{"compound": "Li2CoSiO4", "space_group": "I-4", "method": "r²SCAN+U", "energy of formation [eV per atom]": -2.43}
{"compound": "CON2S2", "space_group": "P-1", "method": "r²SCAN+D4", "energy of formation [eV per atom]": 0.03}
{"compound": "PdF4", "space_group": "Cmce", "method": "r²SCAN", "energy of formation [eV per atom]": -1.28}
{"compound": "Ce2W9O27", "space_group": "Pmmm", "method": "r²SCAN", "energy of formation [eV per atom]": -2.50}
{"compound": "Ca2MnO3", "space_group": "Pmmn", "method": "r²SCAN+U", "energy of formation [eV per atom]": -2.83}
{"compound": "Cu2O(SeO4)", "space_group": "C2/m", "method": "r²SCAN", "energy of formation [eV per atom]": -0.69}
{"compound": "AlCr3O6", "space_group": "R3", "method": "PBE", "energy of formation [eV per atom]": -2.20}
{"compound": "ThBC", "space_group": "Cmcm", "method": "rev-vdW-DF2", "energy of formation [eV per atom]": -0.50}